DFT results

With DFT-r2SCAN, we obtain for cubic double perovskite Ba2ZnWO6 a calculated Kane energy parameter of the lowest vertical band-to-band transition of 0.00 eV.
With DFT-HSE06, we obtain for cubic Ba6ZrO8 [No. 225] (temperature: 300) a lattice thermal conductivity (LTC) along the highest-LTC direction, HSE06-BTE, 300 K of 1.67 W/(m·K), an average lattice thermal conductivity without isotope scattering at 300 K from the Boltzmann transport equation using HSE06 of 1.68 W/(m·K), a Γ_4ph/Γ_total of heat-carrying modes (300 K, BTE, HSE06) of 16.0 %, a κ-weighted median phonon MFP (HSE06, BTE, 300 K) of 5.0 nm, a HSE06 lattice thermal conductivity in the a direction at 300 K from the phonon BTE of 1.67 W/(m·K) and a b-axis lattice thermal conductivity at 300 K (HSE06, phonon BTE) of 1.67 W/(m·K).
With DFT-r2SCAN, we obtain for monoclinic K5Bi2Sb2 [No. 12] an incompressibility of 15 GPa.
Calculations on tetragonal ZnIn2SnP4 [No. 121] with DFT-r2SCAN yield an incompressibility of 71 GPa.
With DFT-r2SCAN, we obtain for orthorhombic TiTa2C3 [No. 71] a crystallographic density D_x of 11.42 g/cc, a signed distance to the hull of all other phases (positive above) of -3 meV/atom, a cohesive energy of the solid of 8.06 eV/atom and a Fermi-level density of states of 0.29 per eV per atom.
Calculations on triclinic CdSnGeAsP [No. 1] with r²SCAN+rVV10 yield a volume per atom of 23.8 Å³ per atom.
Calculations on tetragonal Na4Sn [No. 87] with DFT-r2SCAN yield an incompressibility of 16 GPa.
With r²SCAN+U, we obtain for murdochite-type Ni6MnO8 a thermal-conductivity-weighted median phonon mean free path Λ_50 at 300 K (Boltzmann transport, r2SCAN with Hubbard U) of 121.8 nm and a four-phonon contribution to the total scattering rate of heat-carrying phonons at 300 K (BTE, r2SCAN+U) of 5.0 %.
With DFT-r2SCAN, we obtain for BaZn2O3 [Pna21] an electronic contribution to the dielectric constant of 4.00, a lowest Γ-point optical vibrational wavenumber of 35 cm^-1 and a highest optical phonon frequency for q → 0 including the nonanalytic term of 593 cm^-1.
With r²SCAN+DMFT at 600 K with a fixed double counting, we obtain for cubic ZrCo4Al [No. 216] (remark: with mostly assumed scattering) a κ_e(600 K) from paramagnetic DMFT of 20.1 W/(m·K).
Calculations on monoclinic ordered MoSe0.5S1.5 [No. 11] (temperature: 300, mass of: Se, mass: 32.1) with Boltzmann equation in r²SCAN+rVV10, with Se's mass set to 32.1 yield a directionally averaged κ_L at 300 K from the r2SCAN phonon BTE with one element's mass altered of 58.55 W/(m·K), a phonon thermal conductivity κ_ph in the highest-κ direction at 300 K, from the Boltzmann equation with r2SCAN and a modified mass for one element of 92.21 W/(m·K), a κ_lat along the lowest-conductivity axis (T = 300 K, BTE, r²SCAN, mass of one atomic species changed) of 3.09 W/(m·K), a r2SCAN-BTE phonon thermal conductivity anisotropy factor (highest/lowest direction) at 300 K after changing the atomic mass of one element of 29.84, a r2SCAN BTE isotope-pure κ_ph at T = 300 K, averaged over directions, with one element assigned a different mass of 69.90 W/(m·K) and an average phonon linewidth-to-frequency ratio at 300 K from the r2SCAN Boltzmann transport equation with the mass of one element modified of 0.19 %.
With HSE06, with r²SCAN's spin-orbit correction, we obtain for wolframite-type MgWO4 [P2/c] a calculated band gap energy E_g of the photodiode material of 4.86 eV.
With DFT-r2SCAN, we obtain for tetragonal Nb3Cu [No. 129] a crystallographic density D_x of 8.59 g/cc, a signed distance to the hull of all other phases (positive above) of 33 meV/atom, a cohesive energy of the solid of 5.75 eV/atom and a Fermi-level density of states of 0.83 per eV per atom.
Calculations on orthorhombic Co2FeO4 [No. 74] with r²SCAN+U yield an E_form of -1.43 eV/atom.
Calculations on orthorhombic YInTe3 [No. 36] with HSE06+D3 yield a calculated VBM–CBM gap of 0.56 eV.
With DFT-PBEsol, we obtain for monoclinic Ti5Sn2 [No. 12] an incompressibility of 123 GPa.
Calculations on rhombohedral Sc3AsTe2 [No. 166] (spin-orbit: if heavy) with the bands' velocities (r²SCAN, with PBEsol's spin-orbit correction) yield an unscreened free-carrier plasma energy (r2SCAN meta-GGA, any SOC correction included) of 3.30 eV.
With phonons alone in r²SCAN, at 300 K, we obtain for orthorhombic CaNiGe2 [No. 63] a r2SCAN electron mean free path at 300 K, including any spin-orbit correction of 6.4 nm and an intrinsic (phonon-limited) resistivity ρ at 300 K of 21.91 micro-ohm cm.
With HSEsol, we obtain for tetragonal Ga2SnTe [No. 122] a magnetization M of 0.00 μ_B/atom.
With DFT-r2SCAN, we obtain for the (011) surface of Li3Ni4Cu [Pmna] a surface formation energy of 1.42 J/m².
Calculations on orthorhombic Ga5As3Te3 [No. 25] with Boltzmann equation in r²SCAN+rVV10 (remark: without scattering by electrons) yield a κ_ph anisotropy ratio (max/min, 300 K, r2SCAN-BTE) of 2.33, a smallest eigenvalue of the κ_L tensor at 300 K (r2SCAN-BTE) of 4.52 W/(m·K) and a BTE-calculated mean phonon thermal conductivity κ_ph at 300 K using the r²SCAN functional of 6.71 W/(m·K).
Calculations on monoclinic ZnTeO4 [No. 13] with r²SCAN+rVV10 yield a crystallographic density D_x of 6.45 g/cc, a signed distance to the hull of all other phases (positive above) of -24 meV/atom and a cohesive energy of the solid of 3.92 eV/atom.
Calculations on the (1 0 1) surface plane of perovskite CaHfS3 with r²SCAN+rVV10 yield a surface formation energy of 0.88 J/m².
Calculations on the (1 3 -3) surface plane of monoclinic Hg8In [No. 12] with r²SCAN+rVV10 (remark: perhaps lowered by a distortion) yield a surface formation energy of 0.47 J/m².